Computed values

crystal & symmetry & method & result \\
\hline
Sc$_2$Co$_2$Ni$_{15}$ & P6$_3$/mmc & r²SCAN & crystal density 8.05 g/cm³; decomposition energy ΔE$_d$ (compound minus competing phases) 43 meV atom⁻¹; cohesive energy per atom 4.73 eV atom⁻¹; total density of states (TDOS) at E$_F$ 1.03 per eV per atom \\
Pd$_2$Cu$_5$Ga & P4/mmm & r²SCAN & G 65 GPa; elastic modulus (E) 172 GPa \\
Mg$_2$HgZn$_2$Se$_5$ & Cmc2$_1$ & r²SCAN+rVV10 & total magnetic moment per atom 0.00 μB/atom \\
Y$_2$MgPd$_2$ & P4/mbm & r²SCAN, from the Fermi surface & average plasma frequency 3.85 eV \\
La$_8$Co$_3$ & R$\bar{3}$ & r²SCAN, with independent particles & k$_{film}$(193 nm) 1.81; index of refraction of the film at 193 nm 0.77 \\
MgPd2Si & Pnma & r²SCAN+rVV10 & average volume per atom 15.5 Å³/atom \\
Pr$_2$C$_2$H & C2/c & r²SCAN & incompressibility 62 GPa \\
arsenic pentasulfide & Fdd2 & BSE on r²SCAN & X-ray linear dichroism (XLD) at the sulfur K edge 0.59 Mb; BSE depth of the lowest-energy S K-edge XAS peak below the CBM 1.6 eV \\
Mg$_2$ZnSeS$_2$ & Cmc2$_1$ & G0W0 from r²SCAN (with r²SCAN's spin-orbit coupling added) & calculated spin-orbit-corrected G0W0 minimum direct gap 4.50 eV; lowest direct bandgap relative to the fundamental bandgap (one-shot GW with spin-orbit interaction) 0.00 eV \\
quadruple perovskite LaCu$_3$Ru$_4$O$_{12}$ & - & r²SCAN, with independent particles & k$_{film}$(193 nm) 1.03; index of refraction of the film at 193 nm 2.07 \\
ScTiN2 & P4/mmm & r²SCAN & electrical resistivity of a square nanowire 8 nm wide at 300 K (r2SCAN, with any SOC correction) 21.5 μΩ cm; Drude relaxation time at 300 K (r2SCAN, with any spin-orbit correction) 7.6 fs; phonon-limited resistivity at 77 K from the Ziman formula (r2SCAN, including any spin-orbit correction) 1.48 μΩ cm; plasma frequency (r2SCAN, with any SOC correction) 5.90 eV; phonon-limited (1/ρ)(dρ/dT) at T = 300 K 0.438 % per K; ratio of worst-direction to best-direction resistivity in r2SCAN, after any SOC correction 1.52 \\
BaSb$_2$ & P2$_1$/m & r²SCAN & total magnetic moment per atom 0.00 μB/atom \\